{"compound": "Rb3TlNp2Se6", "space_group": "C2/m", "method": "r2SCAN+rVV10", "electric field gradient Vzz at Tl [×10²¹ V/m²]": 10.8, "EFG asymmetry parameter η at the Tl site": 0.42}
{"compound": "Cs2Se3", "space_group": "Cmc2_1, #36", "method": "HSE06", "computed minimum direct band gap [eV]": 1.72, "computed band gap in the presence of spin-orbit coupling [eV]": 1.63}
{"compound": "ErPtGa", "space_group": "Pnma, #62", "method": "r2SCAN", "bulk modulus B0 [GPa]": 129}
{"compound": "CsNiInF6", "space_group": "Imma", "method": "r2SCAN+U", "enthalpy of formation [eV per atom]": -2.75}